## bare AlAs (001) slab with a c(4×4)β surface reconstruction, neutral Zn atom on Al's site, 1.28 nm² cell
rev-vdW-DF2//r²SCAN+rVV10 results
remark: r2SCAN+rVV10 missed its lab check; a carrier lies partly on the slab's underside; may include the trapping of the dopant's carrier
third-layer segregation energy relative to the ninth atomic layer (negative if favorable): -0.30 eV
E_seg from atomic layer 9 to atomic layer 5 (negative if favourable): -0.08 eV
ΔE_seg, 9th → 7th atomic layer (< 0 if favourable): 0.01 eV

## non-crystalline In–Ga–Zn oxide with [In]:[Ga]:[Zn] = 3:2:1, In atom (bonded to 5 O and 1 H; to 5 O without the defect; 1.88 Å from the defect) at an O vacancy with one H 2.3 Å away (charge -1; as H on metal; the missing O was bonded to 2 In and 2 Ga; the metals nearest to the vacant site are In at 1.8 Å, Ga at 2.2 Å, In at 2.4 Å, Ga at 2.4 Å and In at 2.8 Å)
LAK on r²SCAN geometries results
remark: such values missed their lab check, which had only other elements; a learned potential made the glass; metals trap two of the electrons, and in HSE06 such forms are almost never as stable as charge +1
¹¹⁵In nuclear quadrupole coupling constant (C_Q): 196 MHz